EuMgGe [Pnma] by DFT-r2SCAN => bulk modulus 48 GPa
AgCuCdSiTe4 [I-4] by r²SCAN+rVV10 => bulk modulus 52 GPa
ScOCl [Pmmn] by r²SCAN+rVV10 => bulk modulus 40 GPa
SrAgScTe3 [P21/m] by r²SCAN+rVV10 => bulk modulus 41 GPa
NH4FePO4·H2O [Pc] by r²SCAN+U+rVV10 => bulk modulus 55 GPa
cubic TiP2O7 [Pa-3] by DFT-r2SCAN => bulk modulus 135 GPa
LiAuF4 [C2/c] by DFT-r2SCAN => bulk modulus 31 GPa
Sr2GaSnBi [Pmmn] by r²SCAN+rVV10 => bulk modulus 36 GPa
ScCoSn [Pnma] by DFT-r2SCAN => bulk modulus 88 GPa
FeCo4Ni4 [I4/mmm] by DFT-r2SCAN => bulk modulus 216 GPa
Y2MgAu3 [P-3m1] by DFT-r2SCAN => bulk modulus 89 GPa
Li3DySb2 [P-3m1] by DFT-r2SCAN => bulk modulus 47 GPa
ZrIr2Si2 [P4/nmm] by DFT-r2SCAN => bulk modulus 223 GPa
Mn3Pd5 [P4/mmm] by DFT-r2SCAN => bulk modulus 150 GPa
Fe2GeO5 [P-1] by r²SCAN+U => bulk modulus 143 GPa
PdPt5 [Cmmm] by DFT-r2SCAN => bulk modulus 248 GPa
BaPdAs [P2_13] by r²SCAN+rVV10 => bulk modulus 68 GPa
Cs2TeBr4Cl2 [I4/mmm] by r²SCAN+rVV10 => bulk modulus 15 GPa
Rb4PtSi2O7 [P-1] by DFT-r2SCAN => bulk modulus 37 GPa
Ti2Nb3Pd [P-1] by DFT-r2SCAN => bulk modulus 151 GPa
Y3Se2 [R-3m] by r²SCAN+rVV10 => bulk modulus 69 GPa
Sr5Sb4 [Cmce] by r²SCAN+rVV10 => bulk modulus 36 GPa
Th2Zn17-type Y2Fe17N3 by DFT-r2SCAN => bulk modulus 154 GPa
DySI [Pmmn] by r²SCAN+rVV10 => bulk modulus 22 GPa